| compound | symmetry | functional | shear modulus [GPa] | Young's modulus E [GPa] |
|---|---|---|---|---|
| SrLaO₂(O₂) | Cm, #8 | r2SCAN+rVV10 | 28 | 75 |
| ScNiGa₅ | P4/mmm, #123 | r2SCAN | 49 | 126 |
| TaPd₇ | I4/mmm, #139 | r2SCAN | 78 | 208 |
| RuIn₂ | Fm3̄m, #225 | r2SCAN | 36 | 98 |
| ZrSnO₃ | R3̄, #148 | r2SCAN+rVV10 | 24 | 60 |
| Hg₃TeSe₂ | Imm2, #44 | r2SCAN | 14 | 37 |
| SmMgAu | P6̄2m, #189 | r2SCAN | 23 | 63 |
| W₁₅RhC₁₆ | Fmm2, #42 | r2SCAN | 285 | 690 |
| TiW₇ | P4/mmm, #123 | r2SCAN+rVV10 | 137 | 357 |
| Hf₃SiC | Cmcm, #63 | r2SCAN | 106 | 265 |
| PdGe₇Te₁₆ | I4̄, #82 | r2SCAN+rVV10 | 14 | 35 |
| KPd₅As₃ | Cmcm, #63 | r2SCAN | 36 | 95 |
| Sr₂Mg₂Zn₁₅ | R3̄m, #166 | r2SCAN | 41 | 102 |
| Sc2PdGe | Fm-3m | r2SCAN | 37 | 101 |
| Al₂CO (aluminum monoxycarbide) | R3̄m, #166 | r2SCAN | 137 | 335 |
| Zn₃Se₂S | Cc, #9 | r2SCAN | 32 | 84 |
| BaNiO₂ | Cmcm, #63 | r2SCAN+U | 31 | 83 |
| HgCd | R3̄m, #166 | r2SCAN | 5 | 14 |
| PtHf₁₂Sn₃O₃₂ | C2, #5 | r2SCAN | 82 | 215 |
| MgPd₆Si₄ | P6̄m2, #187 | r2SCAN | 41 | 113 |
| WO3 | P4/nmm | r2SCAN+rVV10 | 100 | 253 |
| CoRu₃Sn | Cm, #8 | r2SCAN | 78 | 207 |
| VNiGa | P4mm, #99 | r2SCAN | 66 | 175 |
| MnSb₂S₄ | Pnma, #62 | r2SCAN+rVV10 | 23 | 56 |
| MnSiO₃ (manganese metasilicate) | C2/c, #15 | r2SCAN+U | 46 | 119 |
| Ni5GeO4(BO3)2 | Pmc21 | r2SCAN+U | 79 | 206 |
| Tm₄Ni₃Ga | Pmm2, #25 | r2SCAN | 29 | 79 |
| Ti8Mo2Ir | C2/m | r2SCAN | 60 | 158 |
| Ca2Au6Sn | P-3m1 | r2SCAN | 15 | 42 |
| MgCd₃S₄ | P4̄3m, #215 | r2SCAN | 18 | 49 |
| AgZn₃GaSe₅ | P1, #1 | r2SCAN+rVV10 | 24 | 65 |
| Ni16HfSi15O48 | P1 | r2SCAN+U | 63 | 159 |